Calculated properties

## KGaO2 (space group Pna21)
DFT (r2SCAN) results
min. optical phonon freq. at Γ (imag. as negative): 62.81 cm⁻¹

## InGa$_4$P$_2$As$_3$ (space group No. 160), at p = 3 GPa
PET-OMAD-S (machine-learned potential) results
min. optical phonon freq. at Γ (imag. as negative): 36.78 cm⁻¹

## ScNaTe$_2$ (space group No. 113), lattice parameters set to ScAgTe$_2$ values
DFT-PBEsol results
min. optical phonon freq. at Γ (imag. as negative): -71.03 cm⁻¹

## RbCu$_3$OSe (space group No. 156)
MACE-MPA-0 (machine-learned potential) results
min. optical phonon freq. at Γ (imag. as negative): 55.34 cm⁻¹

## Ga$_2$Te$_5$ (digallium pentatelluride) (space group No. 87), (001) plane strained biaxially by -2.4%
DFT-PBEsol results
min. optical phonon freq. at Γ (imag. as negative): 58.05 cm⁻¹
Tr(κ$_L$)/3 at 300 K: 2.942 W/m-K
phonon thermal conductivity perpendicular to the c-axis at 300 K: 2.849 W/m-K
lattice thermal conductivity κ$_L$ along c at 300 K: 3.126 W/m-K
isotopically pure lattice thermal conductivity κ$_{pure}$ at 300 K, averaged over x, y and z: 2.993 W/m-K

## CdPt2Si2 (space group C2/m)
hybrid DFT (HSE06) results
min. optical phonon freq. at Γ (imag. as negative): 63.48 cm⁻¹

## ZnLaSn (space group No. 139)
SevenNet-0 (machine-learned potential) results
min. optical phonon freq. at Γ (imag. as negative): 49.27 cm⁻¹

## ScPd$_2$Mg$_2$ (space group No. 164)
DFT-PBEsol results
min. optical phonon freq. at Γ (imag. as negative): 121.7 cm⁻¹
ρ$_{ab}$ (phonon-limited, 300 K): 14.02 uOhm cm
phonon contribution to the c-axis resistivity at 300 K: 14.06 uOhm cm
dimensionless electron–phonon coupling λ$_{el}$-ph: 0.306
average distance an electron travels between collisions at 300 K: 9.354 nm